Computed values

compound & symmetry & system & method & result \\
\hline
SrTlAlSe4 & P4/nbm & - & SG4 & formation energy -0.95 eV/atom \\
Fe1 Mo1 O6 Pb2 & No. 87 & - & PBEsol+SOC & density of states within about 0.2 eV of the Fermi level 0.214 states/eV per atom; largest spin moment on one atom 3.723 μB; largest orbital moment on one atom, in size 0.059 μB \\
Ba2GaSbO6 & Fm-3m & - & mTASK & mean electron effective mass 0.20 m_e \\
N1 O1 Sb1 & No. 24 & -3% uniaxial strain along [001] & HLE17 & hole mass (harmonic mean over directions) 4.541 m_e \\